Calculated properties

Formula	Symmetry	experiment	Functional	Highest polar longitudinal frequency [cm-1]
wurtzite AlAs	P63mc	AlAs (zincblende, F-43m): zone-centre LO phonon 402 cm⁻¹	DFT (r2SCAN)	398
ordered WSe1.5S0.5	P-6m2	-	r2SCAN and r2SCAN+rVV10	423
chalcopyrite LiInSe2	I-42d	-	r2SCAN and r2SCAN+rVV10	369
wurtzite LiBr	P63mc	LiBr (NaCl type, Fm-3m): zone-centre LO phonon 325 cm⁻¹ (infrared reflectivity oscillator fit)	DFT (r2SCAN)	381
YVF5	C2/c	-	r2SCAN+U and HSE06	635
Se2O2F2	C2	-	r2SCAN and r2SCAN+rVV10	883
AuScSnS3	Pnma	-	DFT (r2SCAN)	376
Tb4N2Se3	C2/m	-	DFT (r2SCAN)	683
Ba6TeS5	C2/m	-	r2SCAN and r2SCAN+rVV10	251
Sr6Sc2Al4O15	C2	-	DFT (r2SCAN)	962
BaAu2GeS4	I222	-	r2SCAN and r2SCAN+rVV10	388
Ge2ON2	Imm2	-	DFT (r2SCAN)	951
La5Y3O12	I212121	-	DFT (r2SCAN)	568
wurtzite-derived Zn3MoN4	-	-	DFT (r2SCAN)	849
YCuSc4S8	R3m	-	DFT (r2SCAN)	398
pyrochlore Gd2Hf2O7	-	-	r2SCAN and HSE06	681